Calculations on CsCl-type GdAg [No. 221] with r2SCAN+rVV10 yield a near-Fermi-level density of states (DOS, window half-width ≈ 0.2 eV) of 1.029 states/eV per atom, an average vF of 4.363 10⁵ m/s, a spin polarisation near the Fermi level of 26.33 % and a largest local magnetic moment (spin contribution) of 7.258 μ_B.
With PBEsol, we obtain for PtSi [No. 225] a near-Fermi-level density of states (DOS, window half-width ≈ 0.2 eV) of 0.432 states/eV per atom and an average vF of 9.285 10⁵ m/s.
With TPSS, we obtain for LuPd2 [No. 139] (on the lattice of LuAg2) a near-Fermi-level density of states (DOS, window half-width ≈ 0.2 eV) of 0.601 states/eV per atom.
Calculations on BaReO3 [No. 186] (+2% biaxial strain in the (0001) plane, other dimensions held) with PBEsol yield a near-Fermi-level density of states (DOS, window half-width ≈ 0.2 eV) of 0.488 states/eV per atom, an E_strained − E_unstrained of 4.952 meV/atom and an average in-plane stress (σxx + σyy)/2 (tensile > 0) of 2.727 GPa.
Calculations on PbZnTe2 [No. 166] (on the lattice of PbCdTe2) with rSCAN (remark: doubtful) yield a near-Fermi-level density of states (DOS, window half-width ≈ 0.2 eV) of 0.086 states/eV per atom.
With PBE, we obtain for CaCuTiO4 [No. 107] (remark: doubtful) a near-Fermi-level density of states (DOS, window half-width ≈ 0.2 eV) of 0.087 states/eV per atom.
Calculations on Hf2TiSe6 [No. 164] with LDA yield a near-Fermi-level density of states (DOS, window half-width ≈ 0.2 eV) of 0.152 states/eV per atom.
Calculations on Zr2SSeTe2 [P3m1] with revPBE yield a near-Fermi-level density of states (DOS, window half-width ≈ 0.2 eV) of 0.208 states/eV per atom.
Calculations on TlAsSi2N4 [No. 82] (at 4 GPa) with LDA yield a near-Fermi-level density of states (DOS, window half-width ≈ 0.2 eV) of 0.446 states/eV per atom.
With optB86b-vdW, we obtain for Ti3VSi4 [No. 47] (-1.5% biaxial strain in the (010) plane) a near-Fermi-level density of states (DOS, window half-width ≈ 0.2 eV) of 0.629 states/eV per atom.
With LDA, we obtain for WHfSe2Te2 [No. 187] a near-Fermi-level density of states (DOS, window half-width ≈ 0.2 eV) of 0.639 states/eV per atom.
Calculations on Ni [No. 225] with PBE yield a near-Fermi-level density of states (DOS, window half-width ≈ 0.2 eV) of 1.700 states/eV per atom, an average vF of 2.768 10⁵ m/s, a spin polarisation near the Fermi level of -79.74 %, a G_VRH of 94.11 GPa, a VRH-averaged elastic modulus E of 243.4 GPa and a C11 of 274.4 GPa. Experiment gives it a shear modulus of 76 GPa (typical value), a Young's modulus of 215 GPa (99% Ni) and a C11 of 246.5 GPa (fcc).
Calculations on In3NAs2 [No. 156] with PBE yield a near-Fermi-level density of states (DOS, window half-width ≈ 0.2 eV) of 0.137 states/eV per atom.
Calculations on TiS2 [No. 164] (+0.5% biaxial strain in the (0001) plane) with PBEsol (remark: doubtful) yield a near-Fermi-level density of states (DOS, window half-width ≈ 0.2 eV) of 0.187 states/eV per atom.
With LDA, we obtain for ZnZr2NiIn [No. 65] (at 5 GPa) a near-Fermi-level density of states (DOS, window half-width ≈ 0.2 eV) of 0.572 states/eV per atom.
With WC, we obtain for CuScO2 [No. 187] a near-Fermi-level density of states (DOS, window half-width ≈ 0.2 eV) of 0.254 states/eV per atom and an average vF of 2.171 10⁵ m/s.
Calculations on RhCo [No. 166] with vdW-DF-cx yield a near-Fermi-level density of states (DOS, window half-width ≈ 0.2 eV) of 1.553 states/eV per atom, an average vF of 3.429 10⁵ m/s, a spin polarisation near the Fermi level of -25.35 % and a largest local magnetic moment (spin contribution) of 1.799 μ_B.
With LDA, we obtain for Zr2Ge2SeS [P4mm] (remark: doubtful) a near-Fermi-level density of states (DOS, window half-width ≈ 0.2 eV) of 0.154 states/eV per atom.
With rSCAN, we obtain for RuSi2 [Fm-3m] a near-Fermi-level density of states (DOS, window half-width ≈ 0.2 eV) of 0.697 states/eV per atom and an average vF of 5.978 10⁵ m/s.
With r2SCAN+SOC, we obtain for NiAs-type SnCu [No. 194] (-4.5% uniaxial strain along [0001]) a near-Fermi-level density of states (DOS, window half-width ≈ 0.2 eV) of 0.302 states/eV per atom, an average vF of 12.03 10⁵ m/s and a longitudinal stress in uniaxial tension (+) or compression (−) of -8.098 GPa.
With r2SCAN, we obtain for LaPt3B [No. 191] a near-Fermi-level density of states (DOS, window half-width ≈ 0.2 eV) of 0.391 states/eV per atom.
Calculations on TaMoS2Te2 [P-6m2] with LDA yield a near-Fermi-level density of states (DOS, window half-width ≈ 0.2 eV) of 0.584 states/eV per atom.
Calculations on MoSi4C5 [No. 156] (+3% uniaxial strain along [0001]) with PW91 yield a near-Fermi-level density of states (DOS, window half-width ≈ 0.2 eV) of 0.194 states/eV per atom.
Calculations on CuGaCd [No. 47] (-1.5% biaxial strain in the (001) plane) with PBEsol yield a near-Fermi-level density of states (DOS, window half-width ≈ 0.2 eV) of 0.302 states/eV per atom, an average vF of 10.59 10⁵ m/s and an E_strained − E_unstrained of 7.326 meV/atom.